DFT results

## CdV<sub>2</sub>O<sub>4</sub> [I4<sub>1</sub>/a, #88]
r²SCAN+U results
total magnetic moment per atom: 0.00 μB per atom

## Ca<sub>2</sub>Rh<sub>2</sub>Zn [Immm, #71]
r2SCAN results
total magnetic moment per atom: 0.00 μB per atom

## ErZn<sub>12</sub> [I4/mmm, #139]
r2SCAN results
remark: 4f moments left out
total magnetic moment per atom: 0.00 μB per atom

## Hg7Tl5 [C2/m]
r²SCAN+rVV10 results
total magnetic moment per atom: 0.00 μB per atom

## U<sub>2</sub>Tc [Cmmm, #65]
r2SCAN results
total magnetic moment per atom: 0.09 μB per atom

## SmIO<sub>5</sub> [C2/c, #15]
r²SCAN+rVV10 results
remark: 4f moments left out
total magnetic moment per atom: 0.00 μB per atom

## BaAu<sub>12</sub> [I4/mmm, #139]
r2SCAN results
total magnetic moment per atom: 0.00 μB per atom

## Y4AsS3 [I4/mmm]
r2SCAN results
total magnetic moment per atom: 0.00 μB per atom

## Zr<sub>2</sub>CuGe<sub>4</sub> [Cmcm, #63]
r2SCAN results
total magnetic moment per atom: 0.00 μB per atom

## MgZnTeSe [R3m]
r2SCAN results
total magnetic moment per atom: 0.00 μB per atom

## InGaBr<sub>4</sub> [P2/c, #13]
r²SCAN+rVV10 results
total magnetic moment per atom: 0.00 μB per atom

## La6BiS4 [Cmcm]
r²SCAN+rVV10 results
total magnetic moment per atom: 0.00 μB per atom